Simulation summary

When ZrTi3N4 (No. 221) is calculated with DFT (PBEsol), the ΔHf is -1.9 eV per atom.

When Cu2NiSn (No. 38) is calculated with DFT (r2SCAN), the density of states within about 0.2 eV of the Fermi energy is 0.415 states/eV per atom.

We ran PBEsol+SOC on NaSb (No. 123) (using the NaBi cell parameters) and found that its density of states within about 0.2 eV of the Fermi energy is 0.375 states/eV per atom and its average Fermi velocity is 9.558 10⁵ m/s.

When Pt3Se2Te4 (No. 12) (C2/m chemical order, 50% hetero-pairs) is calculated with DFT-LDA (remark: doubtful: it includes the strain energy of another functional's geometry), the ΔHf is -0.4 eV per atom.

We ran DFT (PBEsol) on Ga2Al5As5Sb2 (No. 160) and found that its ΔHf is -0.3 eV per atom.

We ran DFT (r2SCAN) on SrCa2F6 (No. 164) (remark: without LO-TO splitting) and found that its maximum zone-center phonon frequency (no LO-TO splitting) is 401 cm^-1.

We ran DFT-LDA on GeSi2O6 (No. 5) (uniaxial strain ε = -1.6% along [001]) and found that its mean atomic volume is 12 Å³ per atom.

We ran PET-MAD-S 1.6 (machine-learned potential) on SnPb2Ge3 (No. 119) (uniaxial strain ε = +1.5% along [100]) and found that its E_strained − E_unstrained is 1.151 meV atom⁻¹ and its uniaxial stress (+ tensile, − compressive) is 0.812 GPa.